Simulation summary

1. Ca2Al7Si (space group #99): DFT-r2SCAN density 2.40 g/cm³, energy above competing phases 29 meV/atom, cohesive energy 3.62 eV/atom, states at Fermi level 0.35 per eV per atom